Computed values

Calculations on Lu₂Ni₁₂P₇ (P6̄, #174) with r²SCAN yield a share of sunlight that a flat surface absorbs of 46 %, a plasmonic quality −ε1/ε2 at 633 nm of 0.01, a reflectance at 633 nm of 49 %, a contrast of the reflectance between polarisations at 633 nm of 10 points, a ratio of the second-greatest to the greatest of the three principal plasma energies of 0.42 and a transmittance of daylight through a film 10 nm thick of 33 %. Calculations on NbTe₃ (P2₁/m, #11) with r2SCAN+rVV10 yield a share of sunlight that a flat surface absorbs of 54 %, a plasmonic quality −ε1/ε2 at 633 nm of 0.00 and a reflectance at 633 nm of 41 %.